First-principles data

compound  space group  system  method  calculated direct band gap [eV]
Cs2NaCoC6N6  Fm-3m  +3.6% biaxial strain in the (001) plane, other dimensions held  r2SCAN meta-GGA  4.681
half-Heusler VCoGe  -  -  HSE06 hybrid DFT  2.203